Simulation summary

Cs2NaAl3F12 [R-3m], electrons; r²SCAN + SOC; Seebeck coefficient at 600 K (doping 1e+18 per cm³) -493 μV/K; Seebeck coefficient at 600 K (doping 1e+19 per cm³) -297 μV/K; Seebeck coefficient at 600 K (doping 1e+20 per cm³) -123 μV/K
NbInBa₄O₈ [#65], valence-band holes; r²SCAN + SOC; Seebeck coefficient at 600 K (doping 1e+18 per cm³) 800 μV/K; Seebeck coefficient at 600 K (doping 1e+19 per cm³) 602 μV/K; Seebeck coefficient at 600 K (doping 1e+20 per cm³) 406 μV/K; Seebeck coefficient at 600 K (doping 1e+21 per cm³) 224 μV/K
laurionite-type strontium hydroxide iodide, electron carriers; r²SCAN + SOC; Seebeck coefficient at 600 K (doping 1e+18 per cm³) -439 μV/K; Seebeck coefficient at 600 K (doping 1e+19 per cm³) -246 μV/K; Seebeck coefficient at 600 K (doping 1e+20 per cm³) -92 μV/K
Ca₅As₃F [#140], electron carriers; HSE06 + SOC; Seebeck coefficient at 600 K (doping 1e+18 per cm³) -546 μV/K; Seebeck coefficient at 600 K (doping 1e+19 per cm³) -357 μV/K; Seebeck coefficient at 600 K (doping 1e+20 per cm³) -206 μV/K; Seebeck coefficient at 600 K (doping 1e+21 per cm³) -77 μV/K
wurtz-kesterite ZnAg₂SiS₄, electron carriers; r²SCAN + SOC; Seebeck coefficient at 600 K (doping 1e+18 per cm³) -396 μV/K; Seebeck coefficient at 600 K (doping 1e+19 per cm³) -206 μV/K; Seebeck coefficient at 600 K (doping 1e+20 per cm³) -68 μV/K
ZnCd₂Te₂Se [#36], valence-band holes; r²SCAN + SOC; Seebeck coefficient at 600 K (doping 1e+18 per cm³) 558 μV/K; Seebeck coefficient at 600 K (doping 1e+19 per cm³) 364 μV/K; Seebeck coefficient at 600 K (doping 1e+20 per cm³) 193 μV/K; Seebeck coefficient at 600 K (doping 1e+21 per cm³) 63 μV/K
In₃ScY₂Te₆ [#12], valence-band holes; r²SCAN + SOC (remark: The undoped crystal's own electrons and holes change the coefficient by 10 μV/K or more up to 10¹⁹ per cm³ at 300 K, up to 10¹⁹ at 600 K and up to 10²⁰ at 900 K, and the second set's often at heavier doping and lower temperature too. Those values, of which some even have their sign reversed, hang on the overlap, and on giving electrons and holes the same relaxation time. r2SCAN can close a real gap. HSE06 gives these bands no gap); Seebeck coefficient at 600 K (doping 1e+18 per cm³) -13 μV/K; Seebeck coefficient at 600 K (doping 1e+19 per cm³) -6 μV/K; Seebeck coefficient at 600 K (doping 1e+20 per cm³) 41 μV/K
C₁₆H₁₄CdN₆S₄ [#2], electron carriers; HSE06 + SOC (remark: The electrons are so heavy that they may hop rather than move in bands, which the calculation assumes); Seebeck coefficient at 600 K (doping 1e+18 per cm³) -714 μV/K; Seebeck coefficient at 600 K (doping 1e+19 per cm³) -515 μV/K; Seebeck coefficient at 600 K (doping 1e+20 per cm³) -315 μV/K; Seebeck coefficient at 600 K (doping 1e+21 per cm³) -97 μV/K
La2CuS4 [P21/c], electrons; r²SCAN + SOC; Seebeck coefficient at 600 K (doping 1e+18 per cm³) -740 μV/K; Seebeck coefficient at 600 K (doping 1e+19 per cm³) -541 μV/K; Seebeck coefficient at 600 K (doping 1e+20 per cm³) -343 μV/K; Seebeck coefficient at 600 K (doping 1e+21 per cm³) -144 μV/K
NbO₅As [#85], valence-band holes; r²SCAN + SOC; Seebeck coefficient at 600 K (doping 1e+18 per cm³) 830 μV/K; Seebeck coefficient at 600 K (doping 1e+19 per cm³) 631 μV/K; Seebeck coefficient at 600 K (doping 1e+20 per cm³) 433 μV/K; Seebeck coefficient at 600 K (doping 1e+21 per cm³) 236 μV/K
SnAlAgTe₄ [#82], electron carriers; HSE06 + SOC; Seebeck coefficient at 600 K (doping 1e+18 per cm³) -470 μV/K; Seebeck coefficient at 600 K (doping 1e+19 per cm³) -276 μV/K; Seebeck coefficient at 600 K (doping 1e+20 per cm³) -118 μV/K; Seebeck coefficient at 600 K (doping 1e+21 per cm³) -69 μV/K
In₂BaTe₄ [#66], electron carriers; HSE06 + SOC; Seebeck coefficient at 600 K (doping 1e+18 per cm³) -438 μV/K; Seebeck coefficient at 600 K (doping 1e+19 per cm³) -250 μV/K; Seebeck coefficient at 600 K (doping 1e+20 per cm³) -125 μV/K; Seebeck coefficient at 600 K (doping 1e+21 per cm³) -46 μV/K